Computed values

Crystal & Symmetry & System & Functional & Remark & Workfunction [eV] \\
\hline
Sc2SbSe & Pnma & (001) surface, 6.7 Å film & r²SCAN+SOC & - & 2.14 \\
N1 Se1 Ti3 & Cmcm, #63 & (110) surface, t_film = 12.2 Å & DFT (LDA) & - & 3.56 \\
C2 Hf2 Ti1 & C2/m, #12 & (001) surface, t_film = 11.7 Å & DFT (r2SCAN) & - & 2.79 \\
Ca1 Mg3 Sr2 & - & (110)-oriented film, roughly 9 angstroms thick, using the ordered phase's crystallographic axes, outermost calcium atoms replaced by barium & optB86b-vdW & - & 2.94 \\
VPt7 & I4/mmm & (100) surface, 3.9 Å film & DFT (PBEsol) & - & 5.70 \\
BaCoSi & P4/nmm & (100) surface, 5.8 Å film & DFT (r2SCAN) & - & 2.08 \\
Ag2 Au1 In1 & I4/mmm, #139 & (100) surface, t_film = 4.1 Å & DFT (r2SCAN) & doubtful & 4.19 \\
As2 Cs1 Ru2 & I4/mmm, #139 & (101) surface, t_film = 7.7 Å & r²SCAN+D3(BJ)-ATM & - & 3.82 \\
Au2 Ir1 Mg3 & P4/mmm, #123 & (101) surface, t_film = 15.0 Å & v2-sregTM & - & 4.06 \\
Ge1 Ni2 Si1 Ti2 & Pmc2₁, #26 & (010) surface, t_film = 14.0 Å & hybrid DFT (HSE06) & - & 3.82 \\
L10 FeNi & P4/mmm, #123 & (110) surface, t_film = 3.5 Å & WC & - & 4.33 \\
P1 Sb1 & R3m, #160 & two-dimensional (2D) nanosheet, 3L & TPSS & doubtful & 3.75 \\